Simulation summary

DFT (r2SCAN) predicts that YbAuSn [Imm2] has a mean atoms-in-molecules (AIM) charge on Yb of 1.43 e, a mean atoms-in-molecules (AIM) charge on Au of -1.20 e and a mean atoms-in-molecules (AIM) charge on Sn of -0.22 e.
r2SCAN+U gives copper platinum oxide (CuPtO2) [Pmna] a mean atoms-in-molecules (AIM) charge on Cu of 1.14 e, a mean atoms-in-molecules (AIM) charge on Pt of 0.86 e and a mean atoms-in-molecules (AIM) charge on O of -1.00 e.
DFT (r2SCAN) gives ZnMoO4 (zinc molybdate) [P21/c] a mean atoms-in-molecules (AIM) charge on Zn of 1.46 e, a mean atoms-in-molecules (AIM) charge on Mo of 2.77 e and a mean atoms-in-molecules (AIM) charge on O of -1.06 e.
r2SCAN+U predicts that Na3Ca2WO6 [C2/m] has a mean atoms-in-molecules (AIM) charge on Na of 0.87 e, a mean atoms-in-molecules (AIM) charge on Ca of 1.53 e, a mean atoms-in-molecules (AIM) charge on W of 2.78 e and a mean atoms-in-molecules (AIM) charge on O of -1.41 e.
r2SCAN+rVV10 predicts that cesium rubidium bismuth chloride (CsRb2BiCl6) [P21/c] has a mean atoms-in-molecules (AIM) charge on Cs of 0.87 e, a mean atoms-in-molecules (AIM) charge on Rb of 0.87 e, a mean atoms-in-molecules (AIM) charge on Bi of 1.77 e and a mean atoms-in-molecules (AIM) charge on Cl of -0.73 e.
r2SCAN+rVV10 predicts that potassium lithium actinium antimonide (KLi2AcSb2) [P-3m1] has a mean atoms-in-molecules (AIM) charge on K of 0.74 e, a mean atoms-in-molecules (AIM) charge on Li of 0.86 e, a mean atoms-in-molecules (AIM) charge on Ac of 1.74 e and a mean atoms-in-molecules (AIM) charge on Sb of -2.10 e.
r2SCAN+rVV10 predicts that potassium copper telluride (K2Cu5Te5) [Cmcm] has a mean atoms-in-molecules (AIM) charge on K of 0.80 e, a mean atoms-in-molecules (AIM) charge on Cu of 0.22 e and a mean atoms-in-molecules (AIM) charge on Te of -0.53 e.
DFT (r2SCAN) predicts that the Cu-Au-Al compound Cu4AuAl [C2/m] has a mean atoms-in-molecules (AIM) charge on Cu of -0.16 e, a mean atoms-in-molecules (AIM) charge on Au of -1.02 e and a mean atoms-in-molecules (AIM) charge on Al of 1.66 e.
DFT (r2SCAN) predicts that the La-Au-Sn compound La4Au3Sn [Pmm2] has a mean atoms-in-molecules (AIM) charge on La of 1.46 e, a mean atoms-in-molecules (AIM) charge on Au of -1.51 e and a mean atoms-in-molecules (AIM) charge on Sn of -1.32 e.
DFT (r2SCAN) predicts that RbLaGe(CN2)4 [I-4] has a mean atoms-in-molecules (AIM) charge on Rb of 0.91 e, a mean atoms-in-molecules (AIM) charge on La of 2.25 e, a mean atoms-in-molecules (AIM) charge on Ge of 2.21 e, a mean atoms-in-molecules (AIM) charge on C of 1.76 e and a mean atoms-in-molecules (AIM) charge on N of -1.55 e.
DFT (r2SCAN) gives Pd5Ag6 [C2/m] a mean atoms-in-molecules (AIM) charge on Pd of -0.14 e and a mean atoms-in-molecules (AIM) charge on Ag of 0.12 e.
r2SCAN+U+rVV10 gives iron palladium chloride (Fe2PdCl8) [C2/m] a mean atoms-in-molecules (AIM) charge on Fe of 1.59 e, a mean atoms-in-molecules (AIM) charge on Pd of 0.73 e and a mean atoms-in-molecules (AIM) charge on Cl of -0.49 e.